Task: estimate the DFT (r2SCAN) result for a Ga atom (bonded to 4 O; 3.21 Å from the defect) at interstitial H (charge -1; as a hydroxyl; nearest metals Ga at 2.4 Å, In at 2.7 Å, Ga at 2.7 Å, In at 2.9 Å and Ga at 3.2 Å) in InGaZnO4 quenched into the amorphous state at 3 K ps⁻¹ (remark: not checked against measurements; a learned potential made the glass; it may ionize in a larger cell; metals trap two of the electrons, and in HSE06 such forms are almost never as stable as charge +1; without the cell's charged background, about 0.2 eV higher per unit of positive charge; with the core hole its sign may differ).
Answer: Ga 1s binding energy shift in the initial-state approximation, relative to the Ga mean in the pristine film 0.29 eV and Ga 1s binding energy shift without final-state effects, relative to the same atom in the absence of the defect -0.12 eV

Task: estimate the DFT (r2SCAN) result for a Ga atom (bonded to 4 O and 1 H; to 5 O without the defect; 1.64 Å from the defect) at an O vacancy holding one H (charge -1; as H on metal; the missing O was bonded to 3 Ga; nearest metals Ga at 1.6 Å, Ga at 1.9 Å, Ga at 2.4 Å, Ga at 3.2 Å and Ga at 3.5 Å) in amorphous Ga2O3 (remark: not checked against measurements; a learned potential made the glass; metals trap two of the electrons, and in HSE06 such forms are almost never as stable as charge +1; without the cell's charged background, about 0.2 eV higher per unit of positive charge; with the core hole its sign may differ).
Answer: Ga 1s binding energy shift in the initial-state approximation, relative to the Ga mean in the pristine film -0.20 eV and Ga 1s binding energy shift without final-state effects, relative to the same atom in the absence of the defect 0.27 eV

Q: What does DFT (r2SCAN) give for a Ga atom (bonded to 4 O; 3.74 Å from the defect) at interstitial H (charge -1; as a hydroxyl; nearest metals Ga at 2.6 Å, In at 2.7 Å, In at 2.8 Å, In at 2.9 Å and Zn at 2.9 Å) in a-InGaZnO (In:Ga:Zn = 1:4:1) (remark: not checked against measurements; a learned potential made the glass; metals trap two of the electrons, and in HSE06 such forms are almost never as stable as charge +1; includes a lasting rearrangement of the glass; without the cell's charged background, about 0.2 eV higher per unit of positive charge; with the core hole its sign may differ)?
A: The Ga 1s binding energy shift in the initial-state approximation, relative to the Ga mean in the pristine film is -0.41 eV and the Ga 1s binding energy shift without final-state effects, relative to the same atom in the absence of the defect is -0.12 eV.

Q: What does DFT (r2SCAN) give for a Ga atom (bonded to 4 O; to 5 O without the defect; 2.34 Å from the defect) at an O vacancy holding one H (charge +1; as H on metal; the missing O was bonded to 1 In and 3 Ga; nearest metals Ga at 1.6 Å, Ga at 2.3 Å, In at 2.4 Å, Ga at 2.5 Å and Ga at 3.1 Å) in amorphous In-Ga-Zn oxide (In:Ga:Zn = 1:3:2) (remark: not checked against measurements; a learned potential made the glass; without the cell's charged background, about 0.2 eV higher per unit of positive charge; with the core hole its sign may differ)?
A: The Ga 1s binding energy shift in the initial-state approximation, relative to the Ga mean in the pristine film is 0.41 eV and the Ga 1s binding energy shift without final-state effects, relative to the same atom in the absence of the defect is 0.21 eV.

Q: What does DFT (r2SCAN) give for a Ga atom (bonded to 4 O; 3.60 Å from the defect) at an O vacancy holding two H (charge +2; as one H on metal and a hydroxyl; the missing O was bonded to 2 Ga and 1 Zn; nearest metals Ga at 1.7 Å, Ga at 2.1 Å, Zn at 2.2 Å, Zn at 3.3 Å and Zn at 3.5 Å) in amorphous GaZnO_x (Ga/Zn = 1/1) (remark: not checked against measurements; a learned potential made the glass; without the cell's charged background, about 0.2 eV higher per unit of positive charge; with the core hole its sign may differ)?
A: The Ga 1s binding energy shift in the initial-state approximation, relative to the Ga mean in the pristine film is 0.26 eV and the Ga 1s binding energy shift without final-state effects, relative to the same atom in the absence of the defect is 0.16 eV.

Q: What does DFT (r2SCAN) give for a Ga atom (bonded to 4 O; 3.51 Å from the defect) at interstitial H (charge -1; as H on metal; nearest metals In at 1.7 Å, In at 2.0 Å, Ga at 2.6 Å, Ga at 2.7 Å and Ga at 3.5 Å) in amorphous In-Ga-Zn oxide (In:Ga:Zn = 3:2:1) (remark: not checked against measurements; a learned potential made the glass; usually not the lowest form at this charge; without the cell's charged background, about 0.2 eV higher per unit of positive charge; with the core hole its sign may differ)?
A: The Ga 1s binding energy shift in the initial-state approximation, relative to the Ga mean in the pristine film is 0.23 eV and the Ga 1s binding energy shift without final-state effects, relative to the same atom in the absence of the defect is 0.07 eV.

Q: What does DFT (r2SCAN) give for a Ga atom (bonded to 4 O; 3.04 Å from the defect) at interstitial H (charge -1; as H on metal; nearest metals Ga at 1.8 Å, In at 2.0 Å, Ga at 2.8 Å, Ga at 3.0 Å and Ga at 3.2 Å) in amorphous In-Ga-Zn oxide (In:Ga:Zn = 2:3:1) (remark: not checked against measurements; a learned potential made the glass; usually not the lowest form at this charge; without the cell's charged background, about 0.2 eV higher per unit of positive charge; with the core hole its sign may differ)?
A: The Ga 1s binding energy shift in the initial-state approximation, relative to the Ga mean in the pristine film is -0.20 eV and the Ga 1s binding energy shift without final-state effects, relative to the same atom in the absence of the defect is -0.10 eV.

Task: estimate the DFT (r2SCAN) result for a Ga atom (bonded to 4 O; 3.83 Å from the defect) at an O vacancy holding one H (charge +1; as H on metal; the missing O was bonded to 2 Ga and 1 Zn; nearest metals Ga at 1.9 Å, Ga at 2.0 Å, Ga at 3.2 Å, Ga at 3.3 Å and Zn at 3.5 Å) in amorphous GaZnO_x (Ga/Zn = 5/1) (remark: not checked against measurements; a learned potential made the glass; without the cell's charged background, about 0.2 eV higher per unit of positive charge; with the core hole its sign may differ).
Answer: Ga 1s binding energy shift in the initial-state approximation, relative to the Ga mean in the pristine film 0.18 eV and Ga 1s binding energy shift without final-state effects, relative to the same atom in the absence of the defect 0.02 eV

Task: estimate the DFT (r2SCAN) result for a Ga atom (bonded to 4 O; 3.96 Å from the defect) at an O vacancy holding one H (charge -1; as H on metal; the missing O was bonded to 1 Ga and 2 Zn; nearest metals Ga at 1.9 Å, Zn at 2.0 Å, Zn at 2.5 Å, Zn at 3.5 Å and Zn at 3.6 Å) in a-InGaZnO (In:Ga:Zn = 1:1:4) (remark: not checked against measurements; a learned potential made the glass; metals trap two of the electrons, and in HSE06 such forms are almost never as stable as charge +1; includes a lasting rearrangement of the glass; without the cell's charged background, about 0.2 eV higher per unit of positive charge; with the core hole its sign may differ).
Answer: Ga 1s binding energy shift in the initial-state approximation, relative to the Ga mean in the pristine film -0.17 eV and Ga 1s binding energy shift without final-state effects, relative to the same atom in the absence of the defect 0.10 eV

Q: What does DFT (r2SCAN) give for a Ga atom (bonded to 5 O; to 4 O without the defect; 3.36 Å from the defect) at an O vacancy holding one H (charge -1; as H on metal; the missing O was bonded to 2 In, 1 Ga and 1 Zn; nearest metals In at 1.8 Å, In at 1.9 Å, In at 2.7 Å, In at 3.3 Å and Ga at 3.6 Å) in a-InGaZnO (In:Ga:Zn = 5:1:3) (remark: not checked against measurements; a learned potential made the glass; it may ionize in a larger cell; metals trap two of the electrons, and in HSE06 such forms are almost never as stable as charge +1; without the cell's charged background, about 0.2 eV higher per unit of positive charge; with the core hole its sign may differ)?
A: The Ga 1s binding energy shift in the initial-state approximation, relative to the Ga mean in the pristine film is -0.31 eV and the Ga 1s binding energy shift without final-state effects, relative to the same atom in the absence of the defect is -0.40 eV.

Q: What does DFT (r2SCAN) give for a Ga atom (bonded to 4 O; 3.95 Å from the defect) at an O vacancy (charge 0; the missing O was bonded to 3 In; nearest metals In at 1.8 Å, In at 2.0 Å, In at 2.6 Å, Ga at 3.4 Å and Ga at 4.0 Å) in a-InGaZnO (In:Ga:Zn = 1:2:1) (remark: not checked against measurements; a learned potential made the glass; includes a lasting rearrangement of the glass; with the core hole its sign may differ)?
A: The Ga 1s binding energy shift in the initial-state approximation, relative to the Ga mean in the pristine film is 0.16 eV and the Ga 1s binding energy shift without final-state effects, relative to the same atom in the absence of the defect is 0.12 eV.

Q: What does DFT (r2SCAN) give for a Ga atom (bonded to 4 O; 2.84 Å from the defect) at interstitial H (charge -1; as a hydroxyl; nearest metals Zn at 2.3 Å, Zn at 2.4 Å, In at 2.5 Å, Ga at 2.6 Å and Ga at 2.8 Å) in a-InGaZnO (In:Ga:Zn = 1:1:2) (remark: not checked against measurements; a learned potential made the glass; it may ionize in a larger cell; metals trap two of the electrons, and in HSE06 such forms are almost never as stable as charge +1; without the cell's charged background, about 0.2 eV higher per unit of positive charge; with the core hole its sign may differ)?
A: The Ga 1s binding energy shift in the initial-state approximation, relative to the Ga mean in the pristine film is -0.18 eV and the Ga 1s binding energy shift without final-state effects, relative to the same atom in the absence of the defect is -0.30 eV.

Q: What does DFT (r2SCAN) give for a Ga atom (with a share of the trapped electrons; neighbours O at 1.94 and 1.94 Å; H at 1.76 Å; nearest metal In at 2.77 Å; 1.76 Å from the defect) at an O vacancy holding one H (charge -1; as H on metal; the missing O was bonded to 3 In and 1 Ga; nearest metals In at 2.1 Å, Ga at 2.2 Å, In at 2.5 Å, In at 2.7 Å and In at 3.7 Å) in amorphous In-Ga oxide (In:Ga = 3:1) (remark: not checked against measurements; a learned potential made the glass; it may ionize in a larger cell; metals trap two of the electrons, and in HSE06 such forms are almost never as stable as charge +1; without the cell's charged background, about 0.2 eV higher per unit of positive charge; with the core hole its sign may differ)?
A: The Ga 1s binding energy shift in the initial-state approximation, relative to the Ga mean in the pristine film is 0.18 eV and the Ga 1s binding energy shift without final-state effects, relative to the same atom in the absence of the defect is -0.11 eV.

Q: What does DFT (r2SCAN) give for a Ga atom (bonded to 4 O; to 5 O without the defect; 2.42 Å from the defect) at interstitial H (charge +1; as a hydroxyl; nearest metals Ga at 2.4 Å, In at 2.4 Å, In at 2.7 Å, Zn at 2.8 Å and Zn at 3.0 Å) in a-InGaZnO (In:Ga:Zn = 2:1:2) (remark: not checked against measurements; a learned potential made the glass; without the cell's charged background, about 0.2 eV higher per unit of positive charge; with the core hole its sign may differ)?
A: The Ga 1s binding energy shift in the initial-state approximation, relative to the Ga mean in the pristine film is 0.04 eV and the Ga 1s binding energy shift without final-state effects, relative to the same atom in the absence of the defect is 0.08 eV.

Q: What does DFT (r2SCAN) give for a Ga atom (bonded to 4 O; 3.60 Å from the defect) at interstitial H (charge -1; as H on metal; nearest metals In at 1.7 Å, In at 2.0 Å, Ga at 3.2 Å, Ga at 3.5 Å and In at 3.5 Å) in amorphous In-Ga oxide (In:Ga = 1:1) (remark: not checked against measurements; a learned potential made the glass; usually not the lowest form at this charge; includes a lasting rearrangement of the glass; without the cell's charged background, about 0.2 eV higher per unit of positive charge; with the core hole its sign may differ)?
A: The Ga 1s binding energy shift in the initial-state approximation, relative to the Ga mean in the pristine film is 0.10 eV and the Ga 1s binding energy shift without final-state effects, relative to the same atom in the absence of the defect is -0.15 eV.

Task: estimate the DFT (r2SCAN) result for a Ga atom (bonded to 4 O; 3.20 Å from the defect) at an O vacancy (charge 0; the missing O was bonded to 4 Ga; nearest metals Ga at 1.8 Å, Ga at 2.1 Å, Ga at 2.3 Å, Ga at 2.3 Å and Ga at 3.2 Å) in amorphous In-Ga oxide (In:Ga = 1:2) (remark: not checked against measurements; a learned potential made the glass; with the core hole its sign may differ).
Answer: Ga 1s binding energy shift in the initial-state approximation, relative to the Ga mean in the pristine film -0.08 eV and Ga 1s binding energy shift without final-state effects, relative to the same atom in the absence of the defect -0.11 eV